Task: estimate the PET-MAD-S 1.6 (machine-learned potential) result for CdHg<sub>2</sub>STe<sub>2</sub> in P3m1.
Answer: E<sub>form</sub> -0.35 eV per atom

Task: estimate the PW91 result for Co<sub>2</sub>NiPdGeSi<sub>3</sub> in Pm (2/2 SL) (remark: doubtful: it includes the strain energy of another functional's geometry).
Answer: E<sub>form</sub> -0.43 eV per atom

Task: estimate the PBE+D3(BJ) result for an ultrathin sheet of MoSSe.
Answer: E<sub>form</sub> -0.73 eV per atom

Q: What does DFT (PBEsol) give for MnCoPt<sub>3</sub>Ni<sub>3</sub> in Pmmm (2/2 SL)?
A: The E<sub>form</sub> is -0.14 eV per atom.